* H interstitial in 3:1:2 (In:Sn:Zn) amorphous In-Sn-Zn oxide, charge -1, hydroxyl O bonded to In at 2.21, 2.24 and 2.34 Å, next O at 2.11 Å from H: DFT (r2SCAN) (remark: a learned potential made the glass; this method's wavenumbers just missed their lab check) calculated harmonic O-H stretch frequency 3612 cm⁻¹, O–H bond length 0.971 Å, Bader atomic charge of H 0.56 e